LAK on r²SCAN geometries run on amorphous InGaZnO4 of low density (5.24 g/cm³), Ga atom (bonded to 4 O; 3.42 Å from the defect) at an O vacancy holding one H (charge -1; as H on metal; the missing O was bonded to 1 In, 1 Ga and 1 Zn; nearest metals Ga at 1.8 Å, Zn at 2.1 Å, In at 2.3 Å, Zn at 2.9 Å and Zn at 3.2 Å) (remark: such values missed their lab check; a learned potential made the glass; it may ionize in a larger cell; metals trap two of the electrons, and in HSE06 such forms are almost never as stable as charge +1) finished: ⁷¹Ga quadrupole coupling constant (C_Q) = -20.4 MHz